First-principles data

Crystal, Symmetry, Case, Functional, Remark, Result
B2 PdAl, "Pm-3m, #221", "Pt_Al center, substitution level 1/16", r²SCAN+SOC, -, density of states within about 0.4 eV of the Fermi energy 0.281 states/eV per atom
Sn7Ge2Si5, "R3m, #160", "As_Ge center (next to 1 Si and 3 Sn), substitution level 1/6", DFT-r2SCAN, -, density of states within about 0.4 eV of the Fermi energy 0.190 states/eV per atom
silver gold sulfide (AgAuS2), "C2/m, #12", -, DFT-PBEsol, doubtful: it relaxed to a cell whose proportions differ from the given one's by over 8%, density of states within about 0.4 eV of the Fermi energy 0.168 states/eV per atom
Ca-Ag-Cu compound CaAgCu4, "F-43m, #216", "neutral Vac_Cu center, supercell size: 24 atoms", DFT-r2SCAN, -, density of states within about 0.4 eV of the Fermi energy 0.360 states/eV per atom
Ta5B2Si, "Fmmm, #69", "Ge_Si center, substitution level 1/4", WC, -, density of states within about 0.4 eV of the Fermi energy 0.343 states/eV per atom
Gd-Ag-Cu compound GdAgCu4, "F-43m, #216", "neutral Ag_Cu center, supercell size: 24 atoms", DFT-r2SCAN, -, density of states within about 0.4 eV of the Fermi energy 0.454 states/eV per atom; DOS spin polarization near EF -7.50 %; net spin magnetization integrated over the cell 29.69 μB; largest atomic spin magnetic moment 7.128 μB
Hf4BiAsP2, P-6m2, -, DFT (LDA), -, density of states within about 0.4 eV of the Fermi energy 0.290 states/eV per atom
V4Au2CN, P-3m1, "Si substituting for C, 1 in 4", r²SCAN+rVV10, -, density of states within about 0.4 eV of the Fermi energy 0.714 states/eV per atom
CaSb2, Fddd, -, DFT-r2SCAN, doubtful, density of states within about 0.4 eV of the Fermi energy 0.279 states/eV per atom
Pt-Cu compound Pt7Cu, "Fm-3m, #225", "Ni_Cu center, substitution level 1/4", vdW-DF-cx, -, density of states within about 0.4 eV of the Fermi energy 1.285 states/eV per atom; DOS spin polarization near EF -8.70 %; largest atomic spin magnetic moment 0.906 μB
titanium nickel phosphide (TiNi4P2), "P42/mnm, #136", -, DFT-r2SCAN, -, density of states within about 0.4 eV of the Fermi energy 0.731 states/eV per atom
Ba2Ir3O8, C2/m, "neutral O vacancy (site 2 of 3), 26-atom cell", DFT-r2SCAN, "doubtful: the average over energy may be far from the value at the Fermi level itself, and can even change the other way", density of states within about 0.4 eV of the Fermi energy 0.446 states/eV per atom
Ba3Cu2Fe2O5Se2, I4/mmm, -, DFT-PBEsol, not the ground state, density of states within about 0.4 eV of the Fermi energy 0.393 states/eV per atom; DOS spin polarization near EF -22.03 %; largest atomic spin magnetic moment 3.138 μB
L12 PdCu3, -, "Lu_Pd center, substitution level 1/8", TM, -, density of states within about 0.4 eV of the Fermi energy 0.359 states/eV per atom
Mo-Cu-Al compound MoCuAl10, "P-1, #2", "neutral Vac_Al center (next to 9 Al and 3 Cu), supercell size: 36 atoms", DFT-HSE06, -, density of states within about 0.4 eV of the Fermi energy 0.394 states/eV per atom
Ta-Nb-Ru-Co compound TaNbRu4Co2, "Pmm2, #25", "neutral Vac_Ru center (site 3 of 4), supercell size: 32 atoms", WC, -, density of states within about 0.4 eV of the Fermi energy 1.150 states/eV per atom
Ti-Co-Al compound TiCoAl5, "P4/mmm, #123", -, DFT (LDA), -, density of states within about 0.4 eV of the Fermi energy 0.428 states/eV per atom
Pd-Ag compound PdAg, "P-6m2, #187", "neutral N_i center, supercell size: 36 atoms", DFT-HSE06, -, density of states within about 0.4 eV of the Fermi energy 0.311 states/eV per atom
La-Ga compound La5Ga2, "C2/c, #15", -, DFT-PBEsol, -, density of states within about 0.4 eV of the Fermi energy 1.163 states/eV per atom
zirconium nickel antimonide (Zr5NiSb3), "P63/mcm, #193", "Ta_Zr center (8-fold site), substitution level 1/20", optB86b-vdW, -, density of states within about 0.4 eV of the Fermi energy 0.665 states/eV per atom
Hf4Ti3CN6, "R3m, #160", "Sn_Ti center (site 1 of 3), 16.7% Sn substitution", SG4, -, density of states within about 0.4 eV of the Fermi energy 0.300 states/eV per atom
eta-AuSn4, Ccce, -, DFT-r2SCAN, -, density of states within about 0.4 eV of the Fermi energy 0.387 states/eV per atom
BaCu2Al3, P6/mmm, "neutral Al interstitial, 36-atom cell", SG4, doubtful: a label or description may not fit the structure that was computed, density of states within about 0.4 eV of the Fermi energy 0.354 states/eV per atom
Ca-Zn-Ga-Al compound CaZn2GaAl, "I-4m2, #119", "Cd_Zn center, substitution level 1/10", DFT-HSE06, -, density of states within about 0.4 eV of the Fermi energy 0.300 states/eV per atom